Simulation summary

O6 Pb1 Sr2 Zr1 (space group P4/mmm, #123) | MACE-MPA-0 (machine-learned potential) | volume: 15.2 Å³/atom
ordered Mg0.75Zn0.25S0.75Se0.25 (space group Pmm2, #25), -2% biaxial strain in the (001) plane | PBEsol | lowest optical phonon at the zone centre (negative if imaginary): 52.59 cm⁻¹ | mean electronic relative permittivity: 4.744 | long-wavelength refractive index (mean over directions): 2.178